[HSE06 hybrid DFT] corundum (aluminium oxide), Cu–Ca complex (Cuᵢ–Ca_{Al}), Q = +2, S = 1, ~C1: N↑ − N↓ summed over all Al atoms = -0.01 electrons, N↑ − N↓ summed over all Ca atoms = 0.00 electrons, N↑ − N↓ summed over all Cu atoms = 1.00 electrons, N↑ − N↓ summed over all O atoms = 1.01 electrons